Relaxed structures from a DFT study of the gas-phase insertion Sn(CH3)4 + SiF2 → Sn(SiF2CH3)(CH3)3

They can include metastable forms and fragments. Learned potentials proposed many of the starting structures.

A free molecule (4 C, 2 F, 12 H, 1 Si and 1 Sn atoms, singlet), relaxed in ωB97X-D3(BJ):
20
pbc="F F F"
Sn 0.363 -0.505 0.34
C 1.861 -0.673 -1.175
H 1.416 -0.585 -2.177
H 2.621 0.113 -1.061
H 2.359 -1.652 -1.103
C 1.273 -0.735 2.256
H 0.519 -0.669 3.053
H 1.767 -1.716 2.321
H 2.027 0.048 2.423
C -1.071 -2.064 0.054
H -0.581 -3.045 0.137
H -1.865 -2.006 0.814
H -1.535 -1.992 -0.94
C -1.563 2.172 -1.468
H -0.809 2.158 -2.271
H -2.345 1.437 -1.718
H -2.022 3.173 -1.438
Si -0.782 1.758 0.159
F -1.917 1.866 1.295
F 0.283 2.915 0.499
